According to r2SCAN+rVV10, the reaction O-AlEt2* + NH2 → O-AlEt(CH2CH2)* + NH3 (hydrogen abstraction by a radical; following O-H* + AlEt3 → O-AlEt2* + C2H6; the grafted Al is bonded to one O and one OH of the surface) on (101)-oriented alpha-cristobalite SiO₂ with a silanol number of 4.9 OH/nm2 (all single silanols) (computational cell spanning 1.63 nm^2) (remark: not checked against measurements) has a net energy change from isolated reactants to isolated products of -0.56 eV, a reaction energy from isolated reactants to adsorbed products (before desorption) of -1.31 eV and a desorption energy of the gas-phase product of 0.75 eV. At the transition-state theory on r2SCAN+rVV10 level, the reaction N-H* + Hf(OiPr)4 → N-Hf(OiPr)3* + iPrOH (Hf(OiPr)4 = tetraisopropoxohafnium) at a full inhibitor layer of acetic acid (bound by AcOH + NH2* → C2H3O2* + NH3; 4.3 per nm²) on a-Si₃N₄ with 4.3 NH₂/nm² and 4.3 NH/nm² (1.16 nm² supercell, gas pressure 10 Pa) (remark: not checked against measurements; crowded by its periodic images; its edge-sharing tetrahedra may be unusually reactive; one patch of a glass that a learned potential made; the slab has a lower form; with estimated vibrations) shows an Arrhenius Ea of the reaction from the adsorbed state at 250 °C of 1.61 eV, a base-10 logarithm of the Arrhenius A factor for reaction from the adsorbed precursor state in s⁻¹ at 250 °C of 13.1 and a log10 of the rate constant from the adsorbed state in s⁻¹ at 250 °C of -2.4.